Computed values

Q: What does GGA-PBEsol give for PdNi5Ta2 (P4/mmm)?
A: The mass per unit volume is 12.69 g/cm³, the energy relative to competing phases is 42 meV atom⁻¹ and the DOS(EF) is 0.38 per eV per atom.

Q: What does r²SCAN give for Al4Ag3Ta4C2 (R3m)?
A: The mass per unit volume is 9.86 g/cm³, the energy relative to competing phases is 42 meV atom⁻¹, the energy of cohesion is 5.76 eV/atom and the DOS(EF) is 0.21 per eV per atom.